DFT results

We ran HSE06 at r2SCAN's lattice on an interstitial H atom complexed with F incorporated on the O sublattice in ferroelectric orthorhombic HfO₂ (charge 0, at a 3-fold site of O, C1 symmetry) and found that its d_min(H–Hf) at the defect is 1.960 Å and its F-H bond distance at the defect site is 2.041 Å.